{"formula": "amorphous In-Zn-O with In:Zn = 1:5", "case": "metal with a share of the trapped electrons at interstitial H (charge -1; with two electrons trapped on metals)", "xc": "HSE06 on r²SCAN geometries", "remark": "such values missed their lab check; a learned potential made the glass; most sites may ionize in a larger cell; some sites include a lasting rearrangement of the glass; most sites are probably less stable than at charge +1", "average absolute value of e²qQ/h (C_Q) for ⁶⁷Zn at 10 such sites occupied by zinc [MHz]": 18.6, "lowest absolute value of C_Q(⁶⁷Zn) across 10 Zn-occupied sites [MHz]": 7.8, "greatest magnitude of C_Q = e²qQ/h for ⁶⁷Zn among 10 sites where the species is Zn [MHz]": 33.7, "spread (1 s.d.) in the absolute value of the nuclear quadrupole coupling constant C_Q of ⁶⁷Zn among 10 sites where the atom is zinc [MHz]": 8.6}
{"formula": "amorphous Ga-Zn oxide (Ga:Zn = 1:5)", "case": "nearest metal to an H on metal at an O vacancy holding one H (charge -1; with two electrons trapped on metals)", "xc": "LAK on r²SCAN geometries", "remark": "such values missed their lab check; a learned potential made the glass; some sites may ionize in a larger cell; most sites are probably less stable than at charge +1", "average absolute value of e²qQ/h (C_Q) for ⁶⁷Zn at 5 such sites occupied by zinc [MHz]": 18.7, "lowest absolute value of C_Q(⁶⁷Zn) across 5 Zn-occupied sites [MHz]": 11.0, "greatest magnitude of C_Q = e²qQ/h for ⁶⁷Zn among 5 sites where the species is Zn [MHz]": 25.8, "spread (1 s.d.) in the absolute value of the nuclear quadrupole coupling constant C_Q of ⁶⁷Zn among 5 sites where the atom is zinc [MHz]": 6.0}
{"formula": "a-InGaZnO (In:Ga:Zn = 1:3:2)", "case": "metal atom (of those within 4 Å) whose 1s level changes most at an O vacancy (charge +2)", "xc": "LAK on r²SCAN geometries", "remark": "such values missed their lab check; a learned potential made the glass; most sites include a lasting rearrangement of the glass", "average absolute value of e²qQ/h (C_Q) for ⁶⁷Zn at 9 such sites occupied by zinc [MHz]": 34.8, "lowest absolute value of C_Q(⁶⁷Zn) across 9 Zn-occupied sites [MHz]": 8.6, "greatest magnitude of C_Q = e²qQ/h for ⁶⁷Zn among 9 sites where the species is Zn [MHz]": 53.9, "spread (1 s.d.) in the absolute value of the nuclear quadrupole coupling constant C_Q of ⁶⁷Zn among 9 sites where the atom is zinc [MHz]": 16.7, "size of the quadrupole coupling C_Q of ⁶⁷Zn (mean over the 3 sites where it's bonded to 3 O) [MHz]": 51.3, "size of the quadrupole coupling C_Q of ⁶⁷Zn (mean over the 4 sites where it's bonded to 4 O) [MHz]": 21.2}
{"formula": "amorphous InGaZnO4 (cooled at 270 K/ps)", "case": "metal with a share of the trapped electrons at an O vacancy (charge 0)", "xc": "r²SCAN", "remark": "such values missed their lab check; a learned potential made the glass; some sites aren't minima in HSE06; some sites include a lasting rearrangement of the glass", "average absolute value of e²qQ/h (C_Q) for ⁶⁷Zn at 11 such sites occupied by zinc [MHz]": 25.1, "lowest absolute value of C_Q(⁶⁷Zn) across 11 Zn-occupied sites [MHz]": 9.9, "greatest magnitude of C_Q = e²qQ/h for ⁶⁷Zn among 11 sites where the species is Zn [MHz]": 46.6, "spread (1 s.d.) in the absolute value of the nuclear quadrupole coupling constant C_Q of ⁶⁷Zn among 11 sites where the atom is zinc [MHz]": 12.5}
{"formula": "a-InGaZnO (In:Ga:Zn = 4:2:3)", "case": "metal atom (of those within 4 Å) whose 1s level changes most at an O vacancy (charge +2)", "xc": "r²SCAN", "remark": "such values missed their lab check; a learned potential made the glass; some sites aren't minima in HSE06; some sites include a lasting rearrangement of the glass", "average absolute value of e²qQ/h (C_Q) for ⁶⁷Zn at 11 such sites occupied by zinc [MHz]": 35.7, "lowest absolute value of C_Q(⁶⁷Zn) across 11 Zn-occupied sites [MHz]": 12.2, "greatest magnitude of C_Q = e²qQ/h for ⁶⁷Zn among 11 sites where the species is Zn [MHz]": 59.6, "spread (1 s.d.) in the absolute value of the nuclear quadrupole coupling constant C_Q of ⁶⁷Zn among 11 sites where the atom is zinc [MHz]": 15.2, "size of the quadrupole coupling C_Q of ⁶⁷Zn (mean over the 3 sites where it's bonded to 3 O) [MHz]": 54.2, "size of the quadrupole coupling C_Q of ⁶⁷Zn (mean over the 8 sites where it's bonded to 4 O) [MHz]": 28.8}
{"formula": "amorphous Ga-Zn-O with Ga:Zn = 1:1", "case": "nearest metal to an H on metal at an O vacancy holding one H (charge +1)", "xc": "r²SCAN", "remark": "such values missed their lab check; a learned potential made the glass; some sites include a lasting rearrangement of the glass", "average absolute value of e²qQ/h (C_Q) for ⁶⁷Zn at 4 such sites occupied by zinc [MHz]": 16.2, "lowest absolute value of C_Q(⁶⁷Zn) across 4 Zn-occupied sites [MHz]": 8.1, "greatest magnitude of C_Q = e²qQ/h for ⁶⁷Zn among 4 sites where the species is Zn [MHz]": 22.8, "spread (1 s.d.) in the absolute value of the nuclear quadrupole coupling constant C_Q of ⁶⁷Zn among 4 sites where the atom is zinc [MHz]": 6.1}
{"formula": "a-InGaZnO (In:Ga:Zn = 1:1:4)", "case": "metal with a share of the trapped electrons at an O vacancy (charge 0)", "xc": "HSE06 on r²SCAN geometries", "remark": "such values missed their lab check; a learned potential made the glass", "average absolute value of e²qQ/h (C_Q) for ⁶⁷Zn at 13 such sites occupied by zinc [MHz]": 22.4, "lowest absolute value of C_Q(⁶⁷Zn) across 13 Zn-occupied sites [MHz]": 5.3, "greatest magnitude of C_Q = e²qQ/h for ⁶⁷Zn among 13 sites where the species is Zn [MHz]": 40.2, "spread (1 s.d.) in the absolute value of the nuclear quadrupole coupling constant C_Q of ⁶⁷Zn among 13 sites where the atom is zinc [MHz]": 10.9}
{"formula": "amorphous Ga-Zn-O with Ga:Zn = 1:2", "case": "metal atom (of those within 4 Å) whose 1s level changes most at an O vacancy (charge +2)", "xc": "HSE06 on r²SCAN geometries", "remark": "such values missed their lab check; a learned potential made the glass; some sites include a lasting rearrangement of the glass", "average absolute value of e²qQ/h (C_Q) for ⁶⁷Zn at 6 such sites occupied by zinc [MHz]": 38.0, "lowest absolute value of C_Q(⁶⁷Zn) across 6 Zn-occupied sites [MHz]": 18.8, "greatest magnitude of C_Q = e²qQ/h for ⁶⁷Zn among 6 sites where the species is Zn [MHz]": 54.5, "spread (1 s.d.) in the absolute value of the nuclear quadrupole coupling constant C_Q of ⁶⁷Zn among 6 sites where the atom is zinc [MHz]": 16.2}
{"formula": "a-InGaZnO (In:Ga:Zn = 2:2:1)", "case": "metal with a share of the trapped electrons at interstitial H (charge -1; with two electrons trapped on metals)", "xc": "HSE06 on r²SCAN geometries", "remark": "such values missed their lab check; a learned potential made the glass; some sites may ionize in a larger cell; some sites aren't minima in HSE06; some sites include a lasting rearrangement of the glass; most sites are probably less stable than at charge +1", "average absolute value of e²qQ/h (C_Q) for ⁶⁷Zn at 6 such sites occupied by zinc [MHz]": 24.4, "lowest absolute value of C_Q(⁶⁷Zn) across 6 Zn-occupied sites [MHz]": 7.1, "greatest magnitude of C_Q = e²qQ/h for ⁶⁷Zn among 6 sites where the species is Zn [MHz]": 33.0, "spread (1 s.d.) in the absolute value of the nuclear quadrupole coupling constant C_Q of ⁶⁷Zn among 6 sites where the atom is zinc [MHz]": 10.1, "arithmetic mean of the unsigned ⁷¹Ga quadrupole couplings C_Q (eQV_zz/h) at 10 such gallium sites [MHz]": 23.7, "⁷¹Ga QCC magnitude (C_Q), min. of 10 sites where the metal is Ga [MHz]": 15.9}
{"formula": "a-InGaZnO (In:Ga:Zn = 2:1:1)", "case": "metal atom (of those within 4 Å) whose 1s level changes most at interstitial H (charge +1)", "xc": "HSE06 on r²SCAN geometries", "remark": "such values missed their lab check; a learned potential made the glass; some sites aren't minima in HSE06; some sites include a lasting rearrangement of the glass", "average absolute value of e²qQ/h (C_Q) for ⁶⁷Zn at 6 such sites occupied by zinc [MHz]": 32.3, "lowest absolute value of C_Q(⁶⁷Zn) across 6 Zn-occupied sites [MHz]": 9.1, "greatest magnitude of C_Q = e²qQ/h for ⁶⁷Zn among 6 sites where the species is Zn [MHz]": 52.0, "spread (1 s.d.) in the absolute value of the nuclear quadrupole coupling constant C_Q of ⁶⁷Zn among 6 sites where the atom is zinc [MHz]": 19.0}
{"formula": "amorphous In-Ga-Zn oxide (In:Ga:Zn = 1:3:6)", "case": "nearest metal to an H on metal at an O vacancy holding one H (charge -1; with two electrons trapped on metals)", "xc": "LAK on r²SCAN geometries", "remark": "such values missed their lab check; a learned potential made the glass; some sites may ionize in a larger cell; some sites include a lasting rearrangement of the glass; most sites are probably less stable than at charge +1", "average absolute value of e²qQ/h (C_Q) for ⁶⁷Zn at 4 such sites occupied by zinc [MHz]": 17.2, "lowest absolute value of C_Q(⁶⁷Zn) across 4 Zn-occupied sites [MHz]": 14.2, "greatest magnitude of C_Q = e²qQ/h for ⁶⁷Zn among 4 sites where the species is Zn [MHz]": 18.9, "spread (1 s.d.) in the absolute value of the nuclear quadrupole coupling constant C_Q of ⁶⁷Zn among 4 sites where the atom is zinc [MHz]": 2.1}
{"formula": "amorphous In-Zn-O with In:Zn = 2:1", "case": "nearest metal to an H on metal at interstitial H (charge -1)", "xc": "HSE06 on r²SCAN geometries", "remark": "such values missed their lab check; a learned potential made the glass; most sites probably have a lower form", "average absolute value of e²qQ/h (C_Q) for ⁶⁷Zn at 4 such sites occupied by zinc [MHz]": 20.4, "lowest absolute value of C_Q(⁶⁷Zn) across 4 Zn-occupied sites [MHz]": 16.7, "greatest magnitude of C_Q = e²qQ/h for ⁶⁷Zn among 4 sites where the species is Zn [MHz]": 23.7, "spread (1 s.d.) in the absolute value of the nuclear quadrupole coupling constant C_Q of ⁶⁷Zn among 4 sites where the atom is zinc [MHz]": 2.9}